r²SCAN predicts that Co₂CaSiP (space group #107) has an enthalpy of formation of -0.73 eV atom⁻¹. PET-MAD-S 1.6 (machine-learned potential) predicts that Al₃GaBAs₅ (space group #44) has an enthalpy of formation of -0.35 eV atom⁻¹. MACE-MPA-0 (machine-learned potential) predicts that ordered Mg₀.₅Cd₀.₂₅Zn₀.₂₅O (space group #121) has an enthalpy of formation of -2.05 eV atom⁻¹. r²SCAN gives Heusler InAg₂Er an enthalpy of formation of -0.40 eV atom⁻¹. HSE gives InPtU (space group #189) (remark: doubtful: it includes the strain energy of another functional's geometry) an enthalpy of formation of -0.97 eV atom⁻¹. MACE-MPA-0 (machine-learned potential) predicts that Ni₆MgAsP₃ (space group #38) has an enthalpy of formation of -0.48 eV atom⁻¹. AM05 predicts that ZrNiP₂ (space group #129) (remark: doubtful: it includes the strain energy of another functional's geometry) has an enthalpy of formation of -1.08 eV atom⁻¹. HSE predicts that NiCo₃Se₄S₄ (space group #12) (remark: doubtful: it includes the strain energy of another functional's geometry) has an enthalpy of formation of -0.28 eV atom⁻¹.